## Sb2Te3 (diantimony tritelluride), Te PKA, tetradymite, 140-atom cell, T = 0 K, lattice relaxed with r2SCAN+rVV10, knock-on atom with 6 Sb neighbours, direction about 3° from pointing straight at one of them, 3° from pointing straight at a bonded neighbour, 132° to the c axis, 0.2 Å miss distance from the Sb atom 3.2 Å ahead
r2SCAN molecular dynamics results
remark: not checked against measurements
total formation energy of the relaxed defects left by a recoil of 9.09 eV: 1.10 eV
total formation energy of the relaxed defects left by a recoil of 9.95 eV: 1.10 eV